Calculated properties

PET-OMAD-S (machine-learned potential) run on Sc10Sb3Te3 (P-62m), In substituting for Sc (next to 3 Sb, 2 Sc and 3 Te), 1 in 20 finished: substitution energy = 1.68 eV